- MoCl5 on clean Ti(0001), non-dissociative adsorption, θ = 0.84 nm⁻²: rev-vdW-DF2 (remark: the program warned about an electronic state; at best metastable, as a reacted form is lower in r2SCAN+rVV10) shortest bond from adsorbate Mo to surface Ti 2.55 Å